DFT results

niobium pentoxide (#55), keeping the V2O5 lattice
functional: PBEsol
mean NN distance: 1.842 Å
average of the 4 shortest interatomic distances from the Nb site: 1.866 Å

Cl1 Cs1 O3 (#160), keeping the RbO3Cl lattice
functional: r²SCAN
mean NN distance: 1.813 Å
average of the 9 shortest interatomic distances from the Cs site: 3.097 Å

Ag1 Cu1 In1 Sn1 (#6)
functional: PET-OMat-S (machine-learned potential)
formation energy: 0.05 eV per atom

Ta2Nb3C5 (R-3m), on the lattice of Ta2Nb3N5
functional: PBE
mean NN distance: 2.205 Å
average of the 6 shortest interatomic distances from the C site: 2.210 Å

Ga1 In3 P4 (#215)
functional: PBEsol
effective mass of electrons: 0.06 m0

hexagonal gallium phosphide, +1% axial strain in the [11-20] direction
functional: PBEsol
E_strained − E_unstrained: 0.787 meV per atom
tension-positive uniaxial stress: 1.374 GPa

In3AlP3As (Pmmm)
functional: LDA
V/N: 19.8 Å³/atom

BaPtGe (P213), on the lattice of BaPtSi
functional: r²SCAN
DOS near EF (about ±0.4 eV): 0.248 states/eV per atom